First-principles data

Formula & Case & Method & Remark & Principal ¹⁷⁷Hf hyperfine value (smallest in size) [MHz] & Principal ¹⁷⁷Hf hyperfine value (middle in size) [MHz] & Principal ¹⁷⁷Hf hyperfine value (largest in size) [MHz] \\
\hline
baddeleyite-type hafnium oxide & N_O-Cu_i, charge +1, spin 1/2, on the O site with 3 Hf at a mean 2.08 Å, about C1 symmetry, nucleus: Hf with 6 O at 2.05 to 2.23 Å and 1 N at 2.14 Å, 2.9 Å from the atom with the most spin & HSE06 & hardly checked against measurements for such a metal; the isotropic part lacks core polarization & -5.54 & -5.83 & -6.13 \\